DFT results

1. freestanding Hf<sub>0.5</sub>Zr<sub>0.5</sub>O<sub>2</sub> membrane with (111) faces and 5 cation layers, derived from the polar oIII polymorph (Pca2_1), polar axis c, Hf and Zr in alternate planes, in-plane lattice relaxed, with areas as cut, bare: one-shot HSE06 on r²SCAN+rVV10 orbitals and geometries (remark: this method missed its lab check; the k-mesh can miss a band edge) ionisation energy (from the bulk band edge, polarization's positive face) 6.98 eV, ionisation energy (from the bulk band edge, polarization's negative face) 9.08 eV
2. monoclinic (P21/c) Hf0.5Zr0.5O2 with Ga on 3.12% of the cation sites and Ta on 3.12% of the cation sites, stress-free, one quasi-random Hf15Zr15GaTaO64 cell: r²SCAN+rVV10 monoclinic angle 99.0 degrees, volume per cation site 34.45 Å³